Within WC, Pd$_3$Pt$_6$ScY$_2$ (C2/m, No. 12) (remark: doubtful: it includes the strain energy of another functional's geometry) is found to have an energy of mixing from YPt2Pd and ScPt2Pd in the P4/mmm structure of 9.262 meV/atom.
Within SevenNet-0 (machine-learned potential), PdNbTiHf (P4mm, No. 99) (remark: doubtful: it relaxed to a cell whose proportions differ from the given one's by over 8%) is found to have a shear modulus (Hill average) of 17.37 GPa, a Young's modulus (Hill average) of 50.21 GPa, an elastic constant C11 of 175.7 GPa, an elastic constant C12 of 148.6 GPa, an elastic constant C13 of 142.7 GPa and an elastic constant C33 of 156.1 GPa.